DFT results

## Y2AuPd3 (space group P4mm), +1% uniaxial strain along [100]
HISS results
computed band gap Eg: 0.00 eV

## In4PAsSb2 (space group C2)
r2SCAN results
ΔEf: -0.28 eV atom⁻¹

## NaAg2AlF6 (space group Fm-3m)
r²SCANh results
computed band gap Eg: 3.81 eV

## Cu2BaNb2O7 (space group I4/mmm)
MACE-MPA-0 (machine-learned potential) results
remark: without LO-TO splitting
maximum zone-center phonon frequency (no LO-TO splitting): 536 cm⁻¹

## Y4Zn2Al (space group R-3m)
PBEsol results
remark: without LO-TO splitting
maximum zone-center phonon frequency (no LO-TO splitting): 245 cm⁻¹

## La3YLu2O9 (space group P3m1)
PBEsol results
volume: 14.4 Å3/atom

## La2Ir3PdSi4 (space group P-4m2)
r2SCAN results
ΔEf: -1.05 eV atom⁻¹

## C4H7I2NTe2 (space group Cc), +1.2% uniaxial strain along [001]
LDA results
computed band gap Eg: 1.74 eV

## HgZn6Te7 (space group R3m)
WC results
remark: doubtful: it includes the strain energy of another functional's geometry
ΔEf: -0.23 eV atom⁻¹

## NiRhPdGa (space group F-43m)
PBEsol results
lowest optical phonon frequency at Γ (imaginary shown as negative): 159.1 cm⁻¹

## NaScSe2 (space group P3m1)
TASK results
remark: doubtful
CBM effective mass: 1.09 m_0

## Mg3MnO4 (space group Cmmm)
HSE06 results
remark: not the ground state
computed band gap Eg: 3.48 eV